r²SCAN+rVV10 run on α-cristobalite SiO2(101) with 4.9 NH2 per nm², Al atom (in C4H10AlO; bonded to O and C, and to 2 N of the surface) of the adsorbed product of the step N-H* + AlMe2(OiPr) → N-AlMe(OiPr)* + CH4, coverage 0.61 per nm² (remark: one of several forms of this termination; the surface is metastable, as it has a lower form; the product may have lower forms) finished: d_Al-O = 1.74 Å, d_Al-C = 1.96 Å, min. Al-N bond length (to surface) = 1.83 Å, longest Al–N bond length to the surface = 2.05 Å, vertical offset Δz from the highest non-H atom of the pre-adsorption surface = 0.8 Å
r²SCAN+rVV10 run on hydroxylated monoclinic HfO2(-111), with 2.3 terminal OH and 2.3 bridging OH per nm², Al atom (in AlClHO; bonded to O and Cl, and to 2 O of the surface) of the adsorbed product of the step O-AlMeCl* + H2O → O-AlCl(OH)* + CH4 (earlier: AlMe2Cl monomer binds at O-H and loses Me as CH4), coverage 0.76 per nm² (remark: the product may have lower forms) finished: d_Al-O = 1.78 Å, d_Al-Cl = 2.10 Å, min. Al-O bond length (to surface) = 1.73 Å, longest Al–O bond length to the surface = 1.80 Å, vertical offset Δz from the highest non-H atom of the pre-adsorption surface = 0.7 Å